Sn2Pb2SeS2Te in Amm2 by r2SCAN+rVV10 → ⟨d_NN⟩ for Se 2.862 Å
Ba2Se3S in P1 by DFT-PBEsol → ⟨d_NN⟩ for Se 2.390 Å
SrAs2SeS3 in P1 by DFT-r2SCAN → ⟨d_NN⟩ for Se 2.490 Å
SnGeSe3 in P21/c by r2SCAN+rVV10 → ⟨d_NN⟩ for Se 2.366 Å
LaSeS in Cm by DFT-HSE06 → ⟨d_NN⟩ for Se 2.575 Å, ⟨d_NN⟩ for S 2.529 Å
Tl2CSe3 in C2/c by DFT-r2SCAN → ⟨d_NN⟩ for Se 1.863 Å
RbKCs2Se6 in Cm by DFT-HSE06 → ⟨d_NN⟩ for Se 2.362 Å
Sn2KSe4 in Cm by DFT-HSE06 → ⟨d_NN⟩ for Se 2.520 Å